With HSEsol, we obtain for the PtNi$_8$ (100) surface (I4/mmm, No. 139) (11.2 Å thin film) (remark: doubtful: the cells may be in different spin or electronic states, so their differences needn't come from the stated change) a density of states within about 0.2 eV of the Fermi level of 0.212 states/eV per atom, a spin polarisation near the Fermi level of 2.03 % and a largest spin moment on one atom of 1.182 μB.
With r2SCAN, we obtain for the MgTaRh$_2$ (110) surface (P4/mmm, No. 123) (4.3 Å thin film) a density of states within about 0.2 eV of the Fermi level of 0.759 states/eV per atom.
With PBEsol, we obtain for the WRu$_5$ (10-10) surface (P-62m, No. 189) (8.2 Å thin film) a density of states within about 0.2 eV of the Fermi level of 1.283 states/eV per atom.
With PBEsol, we obtain for Mg$_3$La$_3$IrPd$_2$ (P-62m, No. 189) a density of states within about 0.2 eV of the Fermi level of 0.681 states/eV per atom.
With HSE03, we obtain for the HfTaVC$_2$ (11-20) surface (R3m, No. 160) (9.3 Å thin film) a density of states within about 0.2 eV of the Fermi level of 0.346 states/eV per atom.
With LDA, we obtain for the Au$_4$Ag$_3$ (110) surface (Immm, No. 71) (11.7 Å thin film) a density of states within about 0.2 eV of the Fermi level of 0.283 states/eV per atom.
Calculations on the MgSn$_2$ (001) surface (C2/m, No. 12) (8.6 Å thin film) with BLYP yield a density of states within about 0.2 eV of the Fermi level of 0.281 states/eV per atom.
Calculations on the LaY$_5$Sb$_6$ (010) surface (C2/m, No. 12) (19.6 Å thin film) with HSE06 yield a density of states within about 0.2 eV of the Fermi level of 0.159 states/eV per atom.
Calculations on the ScRu$_2$Ga$_2$ (100) surface (P4/mbm, No. 127) (7.0 Å thin film) with r²SCAN+SOC yield a density of states within about 0.2 eV of the Fermi level of 0.578 states/eV per atom.
Calculations on CaY$_2$Zn$_2$ (P4/mbm, No. 127) with LDA yield a density of states within about 0.2 eV of the Fermi level of 1.256 states/eV per atom.
Calculations on the Ti$_2$RhC (11-20) surface (R-3m, No. 166) (4.4 Å thin film) with HSE12 yield a density of states within about 0.2 eV of the Fermi level of 0.574 states/eV per atom.
Calculations on the Pu (010) surface (Fddd, No. 70) (12.4 Å thin film) with r²SCAN+SOC yield a density of states within about 0.2 eV of the Fermi level of 2.216 states/eV per atom.